DFT results

formula & symmetry & system & method & result \\
\hline
NpNiRu & Imma & - & DFT (r2SCAN) & energy gain of the most stable spin configuration, collinear or otherwise, over ferromagnetic alignment 1 meV per magnetic atom \\
Zr6CoBi2 & P-62m & (11-21) surface, no spin & DFT (r2SCAN) & surface energy 1.48 J/m2 \\
Cu₃ScS₃ & R3̄ & - & HSE06 with independent particles, at long wavelengths & zero-frequency IPA birefringence from the HSE06 band structure 0.145; static refractive index (HSE06, independent-particle approximation) 2.83 \\
CeMgSbN & P4/nmm & - & hybrid DFT (HSE06) & computed electronic band gap 0.82 eV \\